Calculated properties

Q: What does r2SCAN give for an O atom (bonded to 3 Ga at 1.86 to 1.97 Å) in a-Ga2O3 (sample 6, generated by quenching, no defect introduced) (remark: such values missed their lab check; a learned potential made the glass)?
A: The NQCC C_Q for ¹⁷O is 4.31 MHz and the EFG asymmetry parameter η is 0.50.

Task: estimate the HSE06 on r2SCAN geometries result for an O atom (bonded to 3 Ga; 2.85 Å from the defect) at an O vacancy holding one H (charge -1; as H on metal; the missing O was bonded to 2 Ga and 1 Zn; nearest metals Ga at 1.7 Å, Zn at 2.0 Å, Ga at 2.5 Å, Zn at 3.0 Å and Ga at 3.1 Å) in amorphous gallium-zinc oxide (2:1 Ga:Zn) (remark: such values missed their lab check; a learned potential made the glass; metals trap two of the electrons).
Answer: NQCC C_Q for ¹⁷O 5.32 MHz

Q: What does r2SCAN give for an O atom (bonded to 1 In, 1 Ga and 1 Zn at 1.83 to 2.18 Å) in amorphous oxide with a metal composition of In:Ga:Zn = 2:3:1 (sample 6, generated by quenching, no defect introduced) (remark: such values missed their lab check; a learned potential made the glass)?
A: The NQCC C_Q for ¹⁷O is 5.95 MHz and the EFG asymmetry parameter η is 0.33.

Task: estimate the HSE06 on r2SCAN geometries result for an O atom (bonded to 3 Ga at 1.80 to 2.20 Å) in amorphous indium-gallium oxide (1:2 In:Ga) (sample 4, generated by quenching, no defect introduced) (remark: such values missed their lab check; a learned potential made the glass).
Answer: NQCC C_Q for ¹⁷O -4.35 MHz

Q: What does r2SCAN give for an O atom (bonded to 1 Ga and 2 Zn at 1.85 to 1.94 Å) in amorphous gallium-zinc oxide (1:2 Ga:Zn) (sample 5, generated by quenching, no defect introduced) (remark: such values missed their lab check; a learned potential made the glass)?
A: The NQCC C_Q for ¹⁷O is 4.11 MHz and the EFG asymmetry parameter η is 0.57.

Task: estimate the r2SCAN result for an O atom (bonded to 2 In and 1 Ga; 3.23 Å from the defect) at interstitial H (charge -1; as H on metal; nearest metals In at 1.8 Å, In at 1.9 Å, Ga at 2.8 Å, In at 3.1 Å and In at 3.4 Å) in amorphous indium-gallium oxide (3:1 In:Ga) (remark: such values missed their lab check; a learned potential made the glass; usually not the lowest form at this charge).
Answer: NQCC C_Q for ¹⁷O 4.95 MHz and EFG asymmetry parameter η 0.80

Q: What does HSE06 on r2SCAN geometries give for an O atom (bonded to 4 In; to 3 In without the defect; 2.93 Å from the defect) at an O vacancy (charge +2; the missing O was bonded to 2 In and 2 Zn; nearest metals In at 2.0 Å, In at 2.2 Å, Zn at 2.6 Å, Zn at 2.9 Å and Zn at 3.1 Å) in amorphous oxide with a metal composition of In:Ga:Zn = 3:1:1 (remark: such values missed their lab check; a learned potential made the glass; includes a lasting rearrangement of the glass)?
A: The NQCC C_Q for ¹⁷O is 3.92 MHz.

Task: estimate the LAK on r2SCAN geometries result for an O atom (bonded to 4 Zn; 2.97 Å from the defect) at an O vacancy (charge +2; the missing O was bonded to 4 Zn; nearest metals Zn at 1.9 Å, Zn at 2.2 Å, Zn at 2.5 Å, Zn at 2.5 Å and Zn at 3.3 Å) in amorphous indium-zinc oxide (1:5 In:Zn) (remark: such values missed their lab check; a learned potential made the glass).
Answer: NQCC C_Q for ¹⁷O -2.24 MHz

Task: estimate the HSE06 on r2SCAN geometries result for an O atom (bonded to 1 In, 1 Ga and 2 Zn; 3.97 Å from the defect) at interstitial H (charge +1; as a hydroxyl; nearest metals In at 2.6 Å, In at 2.7 Å, In at 2.8 Å, In at 2.9 Å and Ga at 3.1 Å) in amorphous In-Ga-Zn oxide (In:Ga:Zn = 4:2:3) (remark: such values missed their lab check; a learned potential made the glass).
Answer: NQCC C_Q for ¹⁷O -2.61 MHz

Q: What does HSE06 on r2SCAN geometries give for an O atom (bonded to 1 In and 3 Zn; 3.69 Å from the defect) at interstitial H (charge +1; as a hydroxyl; nearest metals Zn at 2.2 Å, Zn at 2.5 Å, In at 2.6 Å, In at 2.6 Å and In at 2.8 Å) in amorphous In-Zn oxide (In:Zn = 1:2) (remark: such values missed their lab check; a learned potential made the glass)?
A: The NQCC C_Q for ¹⁷O is 2.13 MHz.

Q: What does r2SCAN give for an O atom (bonded to 4 Zn; 3.71 Å from the defect) at an O vacancy holding two H (charge +2; as one H on metal and a hydroxyl; the missing O was bonded to 1 Ga and 3 Zn; nearest metals Ga at 1.7 Å, Zn at 2.1 Å, Zn at 2.1 Å, Zn at 2.3 Å and Zn at 3.4 Å) in amorphous gallium-zinc oxide (1:5 Ga:Zn) (remark: such values missed their lab check; a learned potential made the glass; the sign means little, as η is near 1)?
A: The NQCC C_Q for ¹⁷O is -2.02 MHz and the EFG asymmetry parameter η is 0.92.

Q: What does r2SCAN give for an O atom (bonded to 3 In; 3.62 Å from the defect) at an O vacancy holding one H (charge -1; as H on metal; the missing O was bonded to 3 In and 1 Zn; nearest metals In at 1.7 Å, Zn at 1.7 Å, In at 2.1 Å, In at 2.5 Å and Ga at 3.6 Å) in a-InGaZnO4 (remark: such values missed their lab check; a learned potential made the glass; it may ionize in a larger cell; metals trap two of the electrons, and in HSE06 such forms are almost never as stable as charge +1)?
A: The NQCC C_Q for ¹⁷O is 4.91 MHz and the EFG asymmetry parameter η is 0.37.

Task: estimate the HSE06 on r2SCAN geometries result for an O atom (neighbours Zn at 1.98 Å (which has 5 O), In at 2.01 Å (4 O), In at 2.04 Å (4 O); 3.12 Å from the defect) at an O vacancy holding one H (charge +1; as H on metal; the missing O was bonded to 2 In and 1 Ga; nearest metals Ga at 1.8 Å, In at 2.5 Å, In at 2.5 Å, Zn at 3.2 Å and In at 3.6 Å) in amorphous oxide with a metal composition of In:Ga:Zn = 5:1:6 (remark: such values missed their lab check; a learned potential made the glass).
Answer: NQCC C_Q for ¹⁷O 6.71 MHz and EFG asymmetry parameter η 0.42

Task: estimate the r2SCAN result for an O atom (bonded to 3 In and 1 Ga; 1.79 Å from the defect) at an O vacancy (charge +2; the missing O was bonded to 4 In; nearest metals In at 2.1 Å, In at 2.2 Å, In at 2.4 Å, In at 2.7 Å and In at 3.2 Å) in amorphous indium-gallium oxide (2:1 In:Ga) (remark: such values missed their lab check; a learned potential made the glass).
Answer: NQCC C_Q for ¹⁷O 2.21 MHz and EFG asymmetry parameter η 0.13

Q: What does r2SCAN give for an O atom (bonded to 2 In and 1 Ga; to 1 In and 2 Ga without the defect; 2.55 Å from the defect) at an O vacancy holding one H (charge +1; as H on metal; the missing O was bonded to 3 In and 1 Ga; nearest metals In at 2.5 Å, In at 2.5 Å, In at 2.7 Å, Ga at 2.7 Å and In at 3.0 Å) in amorphous indium-gallium oxide (1:1 In:Ga) (remark: such values missed their lab check; a learned potential made the glass; includes a lasting rearrangement of the glass)?
A: The NQCC C_Q for ¹⁷O is 3.73 MHz and the EFG asymmetry parameter η is 0.36.

Task: estimate the HSE06 on r2SCAN geometries result for an O atom (bonded to 4 Zn at 1.97 to 2.08 Å) in amorphous In-Zn oxide (In:Zn = 1:3) (defect-free, quenched sample 6) (remark: such values missed their lab check; a learned potential made the glass).
Answer: NQCC C_Q for ¹⁷O -2.49 MHz

Task: estimate the LAK on r2SCAN geometries result for an O atom (bonded to 3 Ga; 2.70 Å from the defect) at an O vacancy with one H 3.0 Å away (charge -1; as H on metal; the missing O was bonded to 3 Ga; the metals nearest to the vacant site are Ga at 1.4 Å, Ga at 1.7 Å, Ga at 2.2 Å, Ga at 3.5 Å and Ga at 3.5 Å) in amorphous indium-gallium oxide (1:5 In:Ga) (remark: such values missed their lab check; a learned potential made the glass; metals trap two of the electrons, and in HSE06 such forms are almost never as stable as charge +1; includes a lasting rearrangement of the glass).
Answer: NQCC C_Q for ¹⁷O 5.31 MHz

Task: estimate the HSE06 on r2SCAN geometries result for an O atom (bonded to 2 In and 2 Zn at 1.95 to 2.51 Å) in amorphous indium-zinc oxide (2:1 In:Zn) (sample 7, generated by quenching, no defect introduced) (remark: such values missed their lab check; a learned potential made the glass).
Answer: NQCC C_Q for ¹⁷O 2.51 MHz

Task: estimate the HSE06 on r2SCAN geometries result for an O atom (bonded to 2 Ga and 1 Zn; 3.09 Å from the defect) at an O vacancy holding one H (charge +1; as H on metal; the missing O was bonded to 3 Ga; nearest metals Ga at 1.7 Å, Ga at 1.8 Å, Ga at 2.6 Å, Ga at 3.3 Å and Ga at 3.4 Å) in amorphous gallium-zinc oxide (5:1 Ga:Zn) (remark: such values missed their lab check; a learned potential made the glass; includes a lasting rearrangement of the glass).
Answer: NQCC C_Q for ¹⁷O 5.37 MHz

Task: estimate the LAK on r2SCAN geometries result for an O atom (bonded to 4 In; to 3 In without the defect; 2.79 Å from the defect) at interstitial H (charge -1; as H on metal; nearest metals In at 1.9 Å, In at 2.0 Å, Zn at 2.7 Å, In at 3.2 Å and In at 3.4 Å) in amorphous indium-zinc oxide (5:1 In:Zn) (remark: such values missed their lab check; a learned potential made the glass; usually not the lowest form at this charge).
Answer: NQCC C_Q for ¹⁷O -3.06 MHz

Q: What does r2SCAN give for an O atom (bonded to 1 In and 2 Ga; 3.41 Å from the defect) at interstitial H (charge +1; as a hydroxyl; nearest metals Ga at 2.4 Å, In at 2.5 Å, In at 2.8 Å, In at 2.9 Å and In at 3.0 Å) in amorphous In-Ga-Zn oxide (In:Ga:Zn = 3:2:1) (remark: such values missed their lab check; a learned potential made the glass)?
A: The NQCC C_Q for ¹⁷O is 5.03 MHz and the EFG asymmetry parameter η is 0.14.

Task: estimate the LAK on r2SCAN geometries result for an O atom (bonded to 3 Ga; 3.32 Å from the defect) at an O vacancy holding two H (charge +2; as one H on metal and a hydroxyl; the missing O was bonded to 3 Ga and 1 Zn; nearest metals Ga at 1.8 Å, Ga at 2.0 Å, Ga at 2.4 Å, Zn at 2.7 Å and Ga at 3.5 Å) in amorphous oxide with a metal composition of In:Ga:Zn = 1:4:1 (remark: such values missed their lab check; a learned potential made the glass).
Answer: NQCC C_Q for ¹⁷O 5.69 MHz

Q: What does LAK on r2SCAN geometries give for an O atom (bonded to 1 In, 1 Ga and 1 Zn; 3.18 Å from the defect) at an O vacancy (charge 0; the missing O was bonded to 4 Zn; nearest metals Zn at 1.6 Å, Zn at 1.7 Å, Zn at 1.8 Å, Zn at 1.8 Å and Ga at 3.5 Å) in amorphous In-Ga-Zn oxide (In:Ga:Zn = 1:1:4) (remark: such values missed their lab check; a learned potential made the glass)?
A: The NQCC C_Q for ¹⁷O is 5.48 MHz.

Task: estimate the r2SCAN result for an O atom (bonded to 2 In and 1 Ga; 3.61 Å from the defect) at an O vacancy with one H 2.2 Å away (charge -1; as H on metal; the missing O was bonded to 2 In and 1 Zn; the metals nearest to the vacant site are Zn at 1.7 Å, In at 2.0 Å, In at 2.4 Å, Zn at 2.9 Å and Ga at 3.5 Å) in amorphous oxide with a metal composition of In:Ga:Zn = 2:1:2 (remark: such values missed their lab check; a learned potential made the glass; metals trap two of the electrons, and in HSE06 such forms are almost never as stable as charge +1).
Answer: NQCC C_Q for ¹⁷O 4.68 MHz and EFG asymmetry parameter η 0.39